First-principles data

| Crystal | Symmetry | Case | Theory | Remark | Result |
|---|---|---|---|---|---|
| Pd | - | (001)-plane biaxial strain: +2%, cell clamped out of plane | MEAM (force field) | - | strain energy per atom 13.94 meV per atom; average in-plane stress (σ_xx + σ_yy)/2 (tensile > 0) 7.164 GPa |
| PbSrTi2O6 | P4mm | +3% uniaxial strain along [110], other dimensions held | PET-OMAD-S+D3(BJ) (machine-learned potential) | - | strain energy per atom 10.11 meV per atom; uniaxial stress (tension positive) 8.899 GPa |
| beta-Si3N4 | - | uniaxial [0001] strain of +2%, laterally clamped | SevenNet-0 (machine-learned potential) | - | strain energy per atom 6.088 meV per atom; uniaxial stress (tension positive) 9.054 GPa |
| Co3Ni3Sn4TeS3 | Cm | -2.4% uniaxial strain along [010] | PET-OMAD-S (machine-learned potential) | - | strain energy per atom 3.219 meV per atom; uniaxial stress (tension positive) -2.779 GPa |
| V3Pb | P63/mmc, no. 194 | +0.5% equibiaxial strain in (0001) | PET-OMat-S (machine-learned potential) | - | strain energy per atom 0.470 meV per atom; average in-plane stress (σ_xx + σ_yy)/2 (tensile > 0) 0.893 GPa |
| wurtzite SiGe | - | uniaxial [11-20] strain of +2.4%, laterally clamped | PBEsol | - | strain energy per atom 6.099 meV per atom; uniaxial stress (tension positive) 3.736 GPa |
| MnS | I-4m2, no. 119 | -0.75% equibiaxial strain in (001) | PET-OMat-S (machine-learned potential) | doubtful | strain energy per atom 0.358 meV per atom; average in-plane stress (σ_xx + σ_yy)/2 (tensile > 0) -0.345 GPa |
| Co2Ni5 | Immm, no. 71 | uniaxial [100] strain of +2%, laterally clamped | PET-OMat-S (machine-learned potential) | - | strain energy per atom 4.412 meV per atom; uniaxial stress (tension positive) 6.343 GPa |
| HfZrTi2W8 | P3m1, no. 156 | +1.2% equibiaxial strain in (0001) | PET-MAD-S 1.6 (machine-learned potential) | - | strain energy per atom 5.428 meV per atom; average in-plane stress (σ_xx + σ_yy)/2 (tensile > 0) 4.066 GPa |
| TaSF2 | P4/mmm | +2% biaxial strain in the (001) plane, other dimensions held | PET-MAD-S 1.6 (machine-learned potential) | - | strain energy per atom 12.50 meV per atom; average in-plane stress (σ_xx + σ_yy)/2 (tensile > 0) 4.958 GPa |
| AlSb | - | +3% equibiaxial strain in (111) | PBEsol | - | strain energy per atom 17.83 meV per atom; average in-plane stress (σ_xx + σ_yy)/2 (tensile > 0) 3.141 GPa |
| SnSi7 | R3, no. 146 | -4.5% equibiaxial strain in (11-20) | PET-OMat-S (machine-learned potential) | - | strain energy per atom 36.99 meV per atom; average in-plane stress (σ_xx + σ_yy)/2 (tensile > 0) -6.958 GPa |
| AuCuSn2 | Pnnm, no. 58 | +1.5% equibiaxial strain in (100) | PET-OMat-S (machine-learned potential) | - | strain energy per atom 3.884 meV per atom; average in-plane stress (σ_xx + σ_yy)/2 (tensile > 0) 1.961 GPa |
| W3TlO9 | P6mm, no. 183 | -2.4% equibiaxial strain in (10-10) | PET-OMat-S (machine-learned potential) | - | strain energy per atom 23.61 meV per atom; average in-plane stress (σ_xx + σ_yy)/2 (tensile > 0) -11.24 GPa |
| hcp Au | P63/mmc | -1.6% biaxial strain in the (11-20) plane | PBE+D3 | doubtful | strain energy per atom -0.010 meV per atom |
| 3R-MoS2 | - | +0.75% equibiaxial strain in (0001) | rev-vdW-DF2 | - | strain energy per atom 1.602 meV per atom; average in-plane stress (σ_xx + σ_yy)/2 (tensile > 0) 1.984 GPa |
| AlPS4 | P-42c, no. 112 | +2% equibiaxial strain in (001) | rev-vdW-DF2 | - | strain energy per atom 3.561 meV per atom; average in-plane stress (σ_xx + σ_yy)/2 (tensile > 0) 1.181 GPa |
| AlCl3 | - | nanosheet, strained +1% along both in-plane axes | PBE | - | strain energy per atom 1.262 meV per atom; mean in-plane 2D stress (positive = tensile) 0.510 N/m |
| In2Ga2As3Sb | R3m | +1.5% uniaxial strain along [0001] | SevenNet-l3i5 (machine-learned potential) | - | strain energy per atom 1.343 meV per atom; uniaxial stress (tension positive) 1.028 GPa |
| MnFeNi6 | Cmmm, no. 65 | +1.5% equibiaxial strain in (001) | MACE-MPA-0 (machine-learned potential) | - | strain energy per atom 4.178 meV per atom; average in-plane stress (σ_xx + σ_yy)/2 (tensile > 0) 3.797 GPa |
| GaAlPAs | Pmm2, no. 25 | under uniaxial strain of -2.4% in the [010] direction | GFN1-xTB (tight binding) | - | strain energy per atom 3.855 meV per atom; uniaxial stress (tension positive) -2.376 GPa |
| NaLiNb2O6 | R3 | -0.8% uniaxial strain along [0001] | MACE-MPA-0 (machine-learned potential) | - | strain energy per atom 0.352 meV per atom; uniaxial stress (tension positive) -1.192 GPa |
| KLiSe | P4/nmm, no. 129 | under uniaxial strain of +1.6% in the [100] direction | PBEsol | - | strain energy per atom 0.774 meV per atom; uniaxial stress (tension positive) 0.696 GPa |
| LuYCo4 | F-43m, no. 216 | under uniaxial strain of -2% in the [110] direction | PET-OMat-S (machine-learned potential) | - | strain energy per atom 1.554 meV per atom; uniaxial stress (tension positive) -1.702 GPa |